formula & symmetry & system & theory & remark & result \\
\hline
one Mo atom on free-standing monolayer 1H-MoSe2 with a vacancy of one Mo and all its six Se neighbours & - & - & RPBE on r2SCAN+rVV10 geometries & the same calculation in r2SCAN+rVV10 missed its lab check; the empty opening is metastable & binding energy (at its deepest site, against the free atom, positive if bound) 6.79 eV; energy relative to the free atom (at the transition state for passing through) -5.90 eV; energy relative to an adatom on the pristine sheet (at its deepest site) -6.32 eV; energy relative to an adatom on the pristine sheet (at the transition state for passing through) -5.43 eV \\
α-cristobalite SiO$_2$(101) slab bearing 4.9 single silanols (≡Si-OH) per square nanometer of surface & - & band of the bend of OH bonded to Si (mixed with the Si-O stretch of OH bonded to Si; one mode per cell) at the reacting site before the step O-SiH3* + H2O → O-SiH2(OH)* + H2 (earlier: SiH3(NiPr2) binds at O-H and loses NiPr2 as HNiPr2), 1.6 nm² cell & PBEsol & not checked against measurements & infrared intensity (per cell, field normal to the surface) 37 km/mol \\
interstitial H near the interface of HfO2/SiO2 on Si0.75Ge0.25(001) strained to Si & - & 0.7 Å into the amorphous SiO2 from interface 4, the lower (001) face of Si0.75Ge0.25 against SiO2, bonded to 1 O at charge +1, bonded to 1 Si at charge -1 & HSE06 & one site in one model; its depth differs with its charge & net spin moment (charge state -1) 0.00 μB; length of the H atom's shortest bond, to Si (charge state -1) 1.461 Å; intrinsic atomic orbital (IAO) charge of the H atom (charge state -1) -0.16 e \\
alpha-Al$_2$O$_3$ & - & O$_{i}$, in its lowest form at each charge & DD-r2SCAN & not checked against measurements & lowest principal value of the elastic dipole (positive if it expands the crystal) (charge -2, Fermi level at the valence band top) 2.2 eV; middle principal value of the elastic dipole (positive if it expands the crystal) (charge -2, Fermi level at the valence band top) 27.8 eV; highest principal value of the elastic dipole (positive if it expands the crystal) (charge -2, Fermi level at the valence band top) 29.9 eV \\
wurtzite ZnO & P63mc & Au on Zn's site, charge +1, atom: O with 3 Zn at 2.00 to 2.08 Å and 1 Au at 2.06 Å, 2.1 Å from the defect & PBEsol ΔSCF on r2SCAN geometries & such values missed their lab check; less sure, as charge may have moved towards the hole & core-level O 1s binding-energy shift (relative to the perfect crystal) 0.74 eV \\
reaction Mo(CH3NCH2)(N(CH3)2)* → Mo(N(CH3)2)* + CH3NCH2* on Mo(111) & - & - & RPBE//rev-vdW-DF2 & this method puts whole depositions too far uphill & reaction energy (each species adsorbed separately) -0.04 eV \\
cubic diamond (C) & - & Y$_{C}$, charge -1, no free-carrier scattering & PBEsol (partly with r2SCAN force constants) + T-matrix and Boltzmann transport & the same calculation in r2SCAN missed its lab check on dopants that give free carriers; rough, as it's largely extrapolated to long waves; from a small supercell, whose images affect the defect strongly & lattice thermal conductivity at 300 K (1e21 defects/cm³) 73.9 W/(m K) \\
Si-I & - & nearest-neighbor S$_{Si}$–O$_{i}$ pair, charge +1, spin 1/2, about C1 symmetry, nucleus: O with 2 Si at 1.60 to 1.64 Å, part of the defect, 3.88 Å from the atom with the most spin & DD-PBE0 on HSE06 geometries & - & isotropic ¹⁷O hyperfine coupling a -0.51 MHz; axial ¹⁷O hyperfine coupling b (A∥ = a + 2b) -0.56 MHz; quadrupole coupling eQVzz/h of ¹⁷O -5.02 MHz; net spin on the atom (in its Voronoi cell) 0.005 electrons \\
dissociative ionization of gas-phase SbHCl$_2$ by electron impact to give SbCl$_2$⁺ + H + 2e⁻ & - & - & B2GP-PLYP-D3(BJ)//ωB97X-D3(BJ) & not checked against measurements & thermochemical threshold energy at 0 K 10.79 eV \\
gas-phase ion-pair dissociation e⁻ + SnOI → SnI⁺ + O⁻ + e⁻ & - & - & B2GP-PLYP-D3(BJ)//ωB97X-D3(BJ) & not checked against measurements & thermochemical threshold energy at 0 K 8.80 eV \\
Te-doped rutile TiO$_2$ (1 Te replacing Ti in 16 formula units) & - & stress-free, space group Fmm2 & r2SCAN+rVV10 & not checked against measurements; its symmetry isn't settled & share of O in the valence band edge 0.56; share of Ti in the valence band edge 0.23; share of Te in the valence band edge 0.21; share of Ti in the conduction band edge 0.95; share of O in the conduction band edge 0.05 \\
low-density a-InGaZnO$_4$ model with ρ = 5.53 g·cm⁻³ & - & Ga atom (bonded to 4 O at 1.81 to 1.89 Å), defect-free, quenched sample 8 & LAK on r2SCAN geometries & such values missed their lab check; a learned potential made the glass & quadrupole coupling C_Q of ⁷¹Ga -16.5 MHz \\
aqueous cleavage of the Hf-N bond of Hf(NH2)3-NHHf(NH2)3 (a cluster model of a nitrogen-rich nitride of Hf) by HCl & - & 3 further explicit waters, etchant at 1 mol/L, its parts already together, a path on which the metal first binds the new group & LC-ωPBE-D3(BJ)/SMD//B3LYP-D4 & this method missed its lab check; includes the metal's uptake of water; the metal may hold too few waters; forms with a further bridge, which can be much lower, were left out & Gibbs energy of the reactant complex relative to the separated reactants (25 °C) -445.3 kJ/mol; Gibbs energy of the intermediate relative to the separated reactants (with the bond whole and a new group other than water on the metal, 25 °C) -475.5 kJ/mol; Gibbs energy of the product complex relative to the separated reactants (25 °C) -418.3 kJ/mol \\
ZrO$_2$:Ba (Pca2₁, 3.12% cation-site substitution, 1.56% of O sites vacant for charge balance) & - & (001) film at -1% biaxial strain, one quasi-random Zr31BaO63 cell, uniform polarization reversal with oxygen crossing the cation planes, through Pbcm & r2SCAN+rVV10 & this method missed its lab check; real films switch at far lower fields & intrinsic coercive field from the path's steepest slope (forward) 16.1 MV/cm; intrinsic coercive field from the path's steepest slope (backward) 14.7 MV/cm \\
Re_Mo in freestanding 1L MoS$_2$ (2H phase, biaxial strain ε = +4%) & - & - & HSE06 & depends on the cell's size; a hybrid suits the metal reservoir poorly; not checked against measurements & formation energy when neutral (from hcp Re and bcc Mo) 1.59 eV \\
reaction Mo((CH3)3CN)2(N(CH3)2)2* → Mo((CH3)3CN)2(CH3NCH2)(N(CH3)2)* + H* on Si-terminated hexagonal MoSi2(10-11) & - & - & rev-vdW-DF2 & further bonds break past the saddle & C-H distance in the transition state (breaking bond) 1.57 Å; magnitude of the transition state's imaginary frequency (rigid slab) 718 cm-1; net Bader charge on the adsorbate in the transition state -1.96 e; zero-point correction to the forward barrier -0.22 eV \\
amorphous Si3N4 with 4.3 NH2 and 4.3 NH per nm² & - & reaction C3H8Cl2NSi* + H* → C3H9Cl2NSi at a full inhibitor layer of trichloro(propyl)silane (bound by Si(nPr)Cl3 + H* → SiC3H7Cl2* + HCl; 2.6 per nm²), 1.16 nm² cell & transition-state theory on r2SCAN+rVV10 & this method missed its lab check on layers' densities and losses; its edge-sharing tetrahedra may be unusually reactive; one patch of a glass that a learned potential made; other bonds change too; the loss may only thin the layer; the slab has a lower form & log10 of the net rate per site in s⁻¹, ignoring competing reactions (150 °C) -19.3; log10 of the net rate per site in s⁻¹, ignoring competing reactions (250 °C) -13.1; log10 of the net rate per site in s⁻¹, ignoring competing reactions (350 °C) -8.8; log10 of the net rate per site in s⁻¹, ignoring competing reactions (450 °C) -5.7 \\
amorphous Si$_2$N$_2$O substrate exposing 1.7 NH$_2$, 3.4 OH and 3.4 NH sites per square nanometer & - & reaction N-H* + PH2(tBu) → N-PH(tBu)* + H2 (PH2(tBu) = (tert-butyl)phosphine), 1.18 nm² cell, gas at 10 Pa & transition-state theory on r2SCAN+rVV10 & this method missed its lab check on sticking probabilities; its edge-sharing tetrahedra may be unusually reactive; one patch of a glass that a learned potential made; the slab has a lower form; with estimated vibrations & log10 of the net rate per site in s⁻¹, ignoring competing reactions (150 °C) -22.3; log10 of the net rate per site in s⁻¹, ignoring competing reactions (250 °C) -18.2; log10 of the net rate per site in s⁻¹, ignoring competing reactions (350 °C) -15.3; log10 of the net rate per site in s⁻¹, ignoring competing reactions (450 °C) -13.3 \\
NbP & I41md & free-standing 0.78 nm diameter [100] nanowire, 10 atoms per repeat, as Nb5P5 & PBEsol on rescaled r2SCAN geometries & - & density of states at the Fermi level 0.441 states/(eV atom) \\
splitting of a free CHClBrI molecule into neutral CClBrI and H fragments & - & - & PBE0-D3(BJ)//ωB97X-D3(BJ) & not checked against measurements & bond dissociation energy at 0 K 3.73 eV \\
gas-phase dissociation ZnMe(OSiH3) → ZnMe + SiH3O & - & - & r2SCAN-D4//ωB97X-D3(BJ) & not checked against measurements & bond dissociation energy at 0 K 4.49 eV \\
B3 AlP & - & Zr$_{Al}$, charge +1, no free-carrier scattering, 1e20 defects/cm³ & PBEsol (partly with r2SCAN force constants) + T-matrix and Boltzmann transport & the same calculation in r2SCAN missed its lab check on dopants that give free carriers; the defect's scattering is probably a little low; from a small supercell, whose images affect the defect strongly & reduction of the lattice thermal conductivity at 300 K 57 %; added thermal resistivity at 300 K 16 m K/kW \\
GaN (P63mc) with Te on 2.78% of the N sites (1.2×10²¹ cm⁻³) & - & periodic array of neutral dopants, at the undoped r2SCAN lattice, no spin-orbit coupling & LAK on r2SCAN geometries & not checked against measurements; the valence band edge is ill-defined & computed mean energy of the impurity band in the gap (above the valence band edge) 0.10 eV; computed bottom of the impurity band in the gap (above the valence band edge) -0.04 eV; computed top of the impurity band in the gap (above the valence band edge) 0.29 eV; filling of the impurity band in the gap 100 %; share on Te of the impurity band in the gap 25 %; share on Te's neighbors of the impurity band in the gap 9 % \\
Zn-Ta co-doped wurtzite GaN with 4.17% Zn and 2.08% Ta on the cation sites & - & stress-free, one quasi-random Ga45Zn2TaN48 cell, uniform polarization reversal through the layered hexagonal structure & r2SCAN+rVV10 & - & volume per cation site (at the transition state) 22.35 Å³; c/a ratio (at the transition state) 1.426; computed band gap (at the transition state) 1.83 eV \\
gas-phase dissociative electron attachment e⁻ + SnMe → Sn + CH3⁻ & - & - & r2SCAN-D4//ωB97X-D3(BJ) & not checked against measurements; an atom's spin-orbit lowering may be too small & thermochemical threshold energy at 0 K 2.24 eV \\
(La, Ta) co-doped monoclinic Hf$_{0.5}$Zr$_{0.5}$O$_2$ (P21/c) with 6.25% La and 6.25% Ta on the cation sites & - & clamped to the polar phase's (001) plane at -2% biaxial strain, in its own lowest orientation, one quasi-random Hf14Zr14La2Ta2O64 cell & LDA & not checked against measurements & shortest edge of the pseudocubic cell 4.934 Å; middle edge of the pseudocubic cell 5.112 Å; longest edge of the pseudocubic cell 5.332 Å \\
Zn-Zr co-doped wurtzite Al$_{0.75}$Sc$_{0.25}$N with 4.17% Zn and 4.17% Zr on the cation sites & - & stress-free, one quasi-random Al32Sc12Zr2Zn2N48 cell, single domain & LDA & not checked against measurements & piezoelectric constant e33 2.68 C/m²; piezoelectric constant e31 -0.79 C/m²; piezoelectric constant e15 -0.31 C/m²; piezoelectric constant e31,f of a clamped film -2.57 C/m² \\
amorphous HfO2 with 6.7 F per nm² & - & reaction Hf* + 4 F* + 2 pyridine(g) → Hf vacancy + HfF4(py)2(g) (py = pyridine) at a top Hf atom (originally bonded to 5 F and 1 O), 1.19 nm² cell & RPBE//r2SCAN+rVV10 & not checked against measurements; one patch of a glass that a learned potential made; the surface is metastable, as it has a lower form & overall reaction energy per atom removed 0.35 eV \\
the reaction Mo((CH3)3CN)(N(CH3)2)2* → Mo(N(CH3)2)2* + (CH3)3CN* on Si-terminated Mo3Si(110) & - & - & optB88-vdW//rev-vdW-DF2 & this method puts whole depositions too far uphill & reaction energy (each species adsorbed separately) -0.59 eV \\
pre-reaction complex of the gas-phase reaction Si(OCH$_3$)$_3$(CH$_2$CH$_2$CH$_3$) + HOSiH$_2$OSiH$_2$OH → Si(OCH$_3$)$_2$(CH$_2$CH$_2$CH$_3$)(OSiH$_2$OSiH$_2$OH) + CH$_3$OH & - & singlet; path: proton relay through the neighboring OH; second reactant: a molecular model of a pair of neighbouring silanols; surface modeled: silica & ωB97M-V//ωB97X-D3(BJ) & not checked against measurements & enthalpy at 298 K relative to the separated reactants -57.2 kJ/mol \\
a-TiO$_2$ with an OH site density of 4.1 sites/nm² & - & reaction O-H* + Ru(EtCp)2 → O-Ru(EtCp)* + EtCpH (Ru(EtCp)2 = bis(ethylcyclopentadienyl)ruthenium) at a full inhibitor layer of ethanol (bound by EtOH + OH* → C2H5O* + H2O; 4.1 per nm²), less one molecule per cell,, 1.46 nm² cell, gas at 10 Pa & transition-state theory on optB88-vdW//r2SCAN+rVV10 & not checked against measurements; one patch of a glass that a learned potential made; the separated products may be too high; with estimated vibrations & Arrhenius activation energy of desorption of the gaseous product (250 °C) 1.55 eV; log10 of the rate constant of desorption of the gaseous product in s⁻¹ (250 °C) 3.3 \\
α-GaN & - & v$_{Ga}$, charge -1, spin 1, about Cs symmetry & r2SCAN on HSE06 geometries & - & net spin on all the Ga atoms -0.04 electrons; net spin on all the N atoms 2.04 electrons \\